{"compound": "Gd3Pt2In3", "space_group": "P-62m", "method": "r2SCAN", "Gd 5d partial density of states at the Fermi level per eV per Gd atom": 0.71, "Gd 4f partial density of states at the Fermi level per eV per Gd atom": 0.048, "Pt 5d partial density of states at the Fermi level per eV per Pt atom": 0.15, "In 5s partial density of states at the Fermi level per eV per In atom": 0.037, "In 5p partial density of states at the Fermi level per eV per In atom": 0.48}
{"compound": "UScPt6", "space_group": "P4/mmm", "method": "r2SCAN", "U 6d partial density of states at the Fermi level per eV per U atom": 0.096, "U 5f partial density of states at the Fermi level per eV per U atom": 1.24, "Sc 3d partial density of states at the Fermi level per eV per Sc atom": 0.071, "Pt 5d partial density of states at the Fermi level per eV per Pt atom": 0.29}
{"compound": "cubic KEuPd4", "space_group": "F-43m", "method": "r2SCAN", "Eu 5d partial density of states at the Fermi level per eV per Eu atom": 0.12, "Eu 4f partial density of states at the Fermi level per eV per Eu atom": 5.06, "Pd 4d partial density of states at the Fermi level per eV per Pd atom": 0.42}
{"compound": "tetragonal ZrNiBC", "space_group": "P4/nmm", "method": "r2SCAN", "Zr 4d partial density of states at the Fermi level per eV per Zr atom": 0.56, "Ni 3d partial density of states at the Fermi level per eV per Ni atom": 0.77, "B 2p partial density of states at the Fermi level per eV per B atom": 0.22, "C 2p partial density of states at the Fermi level per eV per C atom": 0.14}
{"compound": "tetragonal TaGa2", "space_group": "I41/amd", "method": "r2SCAN", "Ta 5d partial density of states at the Fermi level per eV per Ta atom": 0.47, "Ga 4s partial density of states at the Fermi level per eV per Ga atom": 0.026, "Ga 4p partial density of states at the Fermi level per eV per Ga atom": 0.10}
{"compound": "orthorhombic CaLuNi2Al4", "space_group": "Amm2", "method": "r2SCAN", "Ca 3d partial density of states at the Fermi level per eV per Ca atom": 0.37, "Lu 5d partial density of states at the Fermi level per eV per Lu atom": 0.72, "Lu 4f partial density of states at the Fermi level per eV per Lu atom": 0.002, "Ni 3d partial density of states at the Fermi level per eV per Ni atom": 0.30, "Al 3p partial density of states at the Fermi level per eV per Al atom": 0.37}
{"compound": "rhombohedral ScTi6Ge4", "space_group": "R-3m", "method": "r2SCAN", "Sc 3d partial density of states at the Fermi level per eV per Sc atom": 0.64, "Ti 3d partial density of states at the Fermi level per eV per Ti atom": 1.05, "Ge 4s partial density of states at the Fermi level per eV per Ge atom": 0.008, "Ge 4p partial density of states at the Fermi level per eV per Ge atom": 0.14}
{"compound": "rhombohedral BaPt6Al12", "space_group": "R-3m", "method": "r2SCAN", "Ba 5d partial density of states at the Fermi level per eV per Ba atom": 0.24, "Pt 5d partial density of states at the Fermi level per eV per Pt atom": 0.089, "Al 3p partial density of states at the Fermi level per eV per Al atom": 0.15}
{"compound": "orthorhombic LaIrGa", "space_group": "Pnma", "method": "r2SCAN", "La 5d partial density of states at the Fermi level per eV per La atom": 0.66, "La 4f partial density of states at the Fermi level per eV per La atom": 0.085, "Ir 5d partial density of states at the Fermi level per eV per Ir atom": 0.39, "Ga 4s partial density of states at the Fermi level per eV per Ga atom": 0.043, "Ga 4p partial density of states at the Fermi level per eV per Ga atom": 0.53}
{"compound": "Zr4C2As", "space_group": "Cmcm", "method": "r2SCAN", "Zr 4d partial density of states at the Fermi level per eV per Zr atom": 0.44, "C 2p partial density of states at the Fermi level per eV per C atom": 0.062, "As 4s partial density of states at the Fermi level per eV per As atom": 0.005, "As 4p partial density of states at the Fermi level per eV per As atom": 0.032}
{"compound": "orthorhombic CaRuGa4", "space_group": "Pmma", "method": "r2SCAN", "Ca 3d partial density of states at the Fermi level per eV per Ca atom": 0.29, "Ru 4d partial density of states at the Fermi level per eV per Ru atom": 0.82, "Ga 4s partial density of states at the Fermi level per eV per Ga atom": 0.036, "Ga 4p partial density of states at the Fermi level per eV per Ga atom": 0.37}
{"compound": "hexagonal TiAs", "space_group": "P63/mmc", "method": "r2SCAN", "Ti 3d partial density of states at the Fermi level per eV per Ti atom": 0.86, "As 4s partial density of states at the Fermi level per eV per As atom": 0.003, "As 4p partial density of states at the Fermi level per eV per As atom": 0.035}
{"compound": "monoclinic Mg3AgAu6", "space_group": "P21/m", "method": "r2SCAN", "Ag 4d partial density of states at the Fermi level per eV per Ag atom": 0.036, "Au 5d partial density of states at the Fermi level per eV per Au atom": 0.057}
{"compound": "monoclinic Ag5In", "space_group": "C2/m", "method": "r2SCAN", "Ag 4d partial density of states at the Fermi level per eV per Ag atom": 0.044, "In 5s partial density of states at the Fermi level per eV per In atom": 0.11, "In 5p partial density of states at the Fermi level per eV per In atom": 0.54}
{"compound": "hexagonal Hf3Ru3Ge2Si", "space_group": "P-62m", "method": "r2SCAN", "Hf 5d partial density of states at the Fermi level per eV per Hf atom": 0.41, "Ru 4d partial density of states at the Fermi level per eV per Ru atom": 0.48, "Ge 4s partial density of states at the Fermi level per eV per Ge atom": 0.009, "Ge 4p partial density of states at the Fermi level per eV per Ge atom": 0.16, "Si 3p partial density of states at the Fermi level per eV per Si atom": 0.20}
{"compound": "hexagonal CaLaPd6", "space_group": "P-6m2", "method": "r2SCAN", "Ca 3d partial density of states at the Fermi level per eV per Ca atom": 0.23, "La 5d partial density of states at the Fermi level per eV per La atom": 0.39, "La 4f partial density of states at the Fermi level per eV per La atom": 0.037, "Pd 4d partial density of states at the Fermi level per eV per Pd atom": 0.14}
{"compound": "orthorhombic Nb5Pd", "space_group": "Cmmm", "method": "r2SCAN", "Nb 4d partial density of states at the Fermi level per eV per Nb atom": 0.75, "Pd 4d partial density of states at the Fermi level per eV per Pd atom": 0.31}
{"compound": "rhombohedral Ag2Te3", "space_group": "R-3m", "method": "r2SCAN+rVV10", "Ag 4d partial density of states at the Fermi level per eV per Ag atom": 0.12, "Te 5s partial density of states at the Fermi level per eV per Te atom": 0.017, "Te 5p partial density of states at the Fermi level per eV per Te atom": 0.71}
{"compound": "La6SbAs3P2", "space_group": "C2/m", "method": "r2SCAN+rVV10", "La 5d partial density of states at the Fermi level per eV per La atom": 0.032, "La 4f partial density of states at the Fermi level per eV per La atom": 0.008, "Sb 5s partial density of states at the Fermi level per eV per Sb atom": 0.00, "Sb 5p partial density of states at the Fermi level per eV per Sb atom": 0.080, "As 4s partial density of states at the Fermi level per eV per As atom": 0.00, "As 4p partial density of states at the Fermi level per eV per As atom": 0.031}
{"compound": "YSc2MgZn4", "space_group": "R-3m", "method": "r2SCAN", "Y 4d partial density of states at the Fermi level per eV per Y atom": 1.30, "Sc 3d partial density of states at the Fermi level per eV per Sc atom": 1.14, "Zn 3d partial density of states at the Fermi level per eV per Zn atom": 0.014}
{"compound": "hexagonal MnNi6Sn", "space_group": "P-6m2", "method": "r2SCAN", "Mn 3d partial density of states at the Fermi level per eV per Mn atom": 0.25, "Ni 3d partial density of states at the Fermi level per eV per Ni atom": 0.92, "Sn 5s partial density of states at the Fermi level per eV per Sn atom": 0.053, "Sn 5p partial density of states at the Fermi level per eV per Sn atom": 0.27}
{"compound": "tetragonal KEuFe4P4", "space_group": "P4/mmm", "method": "r2SCAN", "Eu 5d partial density of states at the Fermi level per eV per Eu atom": 0.25, "Eu 4f partial density of states at the Fermi level per eV per Eu atom": 1.83, "Fe 3d partial density of states at the Fermi level per eV per Fe atom": 0.97, "P 3p partial density of states at the Fermi level per eV per P atom": 0.19}
{"compound": "monoclinic Co4As3P", "space_group": "Pm", "method": "r2SCAN", "Co 3d partial density of states at the Fermi level per eV per Co atom": 0.44, "As 4s partial density of states at the Fermi level per eV per As atom": 0.036, "As 4p partial density of states at the Fermi level per eV per As atom": 0.17, "P 3p partial density of states at the Fermi level per eV per P atom": 0.16}
{"compound": "orthorhombic Sr3In3Ga8", "space_group": "Immm", "method": "r2SCAN", "Sr 4d partial density of states at the Fermi level per eV per Sr atom": 0.28, "In 5s partial density of states at the Fermi level per eV per In atom": 0.11, "In 5p partial density of states at the Fermi level per eV per In atom": 0.25, "Ga 4s partial density of states at the Fermi level per eV per Ga atom": 0.052, "Ga 4p partial density of states at the Fermi level per eV per Ga atom": 0.23}
{"compound": "rhombohedral ZrWAl", "space_group": "R-3m", "method": "r2SCAN", "Zr 4d partial density of states at the Fermi level per eV per Zr atom": 0.66, "W 5d partial density of states at the Fermi level per eV per W atom": 0.50, "Al 3p partial density of states at the Fermi level per eV per Al atom": 0.17}
{"compound": "Fe3Co5", "space_group": "C2", "method": "r2SCAN", "Fe 3d partial density of states at the Fermi level per eV per Fe atom": 0.37, "Co 3d partial density of states at the Fermi level per eV per Co atom": 0.53}
{"compound": "ZrNiAl", "space_group": "P-62m", "method": "r2SCAN", "Zr 4d partial density of states at the Fermi level per eV per Zr atom": 0.48, "Ni 3d partial density of states at the Fermi level per eV per Ni atom": 0.26, "Al 3p partial density of states at the Fermi level per eV per Al atom": 0.15}
{"compound": "tetragonal Ni4As", "space_group": "I4/m", "method": "r2SCAN", "Ni 3d partial density of states at the Fermi level per eV per Ni atom": 0.97, "As 4s partial density of states at the Fermi level per eV per As atom": 0.11, "As 4p partial density of states at the Fermi level per eV per As atom": 0.27}
{"compound": "monoclinic Sr8RhPt2", "space_group": "C2/m", "method": "r2SCAN", "Sr 4d partial density of states at the Fermi level per eV per Sr atom": 0.42, "Rh 4d partial density of states at the Fermi level per eV per Rh atom": 0.11, "Pt 5d partial density of states at the Fermi level per eV per Pt atom": 0.061}
{"compound": "rhombohedral Mg4InGa2", "space_group": "R-3m", "method": "r2SCAN", "In 5s partial density of states at the Fermi level per eV per In atom": 0.20, "In 5p partial density of states at the Fermi level per eV per In atom": 0.16, "Ga 4s partial density of states at the Fermi level per eV per Ga atom": 0.035, "Ga 4p partial density of states at the Fermi level per eV per Ga atom": 0.60}
{"compound": "tetragonal SrPtN", "space_group": "P4/mmm", "method": "r2SCAN", "Sr 4d partial density of states at the Fermi level per eV per Sr atom": 0.19, "Pt 5d partial density of states at the Fermi level per eV per Pt atom": 0.34, "N 2p partial density of states at the Fermi level per eV per N atom": 0.32}
{"compound": "orthorhombic Sr2InSn6", "space_group": "Immm", "method": "r2SCAN", "Sr 4d partial density of states at the Fermi level per eV per Sr atom": 0.27, "In 5s partial density of states at the Fermi level per eV per In atom": 0.18, "In 5p partial density of states at the Fermi level per eV per In atom": 0.45, "Sn 5s partial density of states at the Fermi level per eV per Sn atom": 0.060, "Sn 5p partial density of states at the Fermi level per eV per Sn atom": 0.28}